SiWO5 (I4mm) was studied in r2SCAN meta-GGA (remark: doubtful), where its hole mass (harmonic mean over directions) equals 1.339 m_e. GaAl5P3As3 (P3m1) (+2% biaxial strain in the (0001) plane) was studied in r2SCAN meta-GGA, where its hole mass (harmonic mean over directions) equals 0.305 m_e, its energy relative to the unstrained cell equals 9.698 meV/atom and its mean in-plane stress, positive in tension equals 3.480 GPa.